Hg3O2Cl2 [P21/c]
functional: r2SCAN+rVV10
magnetic moment per atom: 0.00 μB per atom

Ca4Ga3Al3O13 [P-43n]
functional: DFT (r2SCAN)
computed E_g^dir: 4.10 eV